First-principles data

crystal	space group	method	result
Zn4YCd	P6/mmm	PBEsol	enthalpy of formation -0.26 eV/atom
MoN2	P-6m2	r2SCAN	calculated band-gap energy 1.05 eV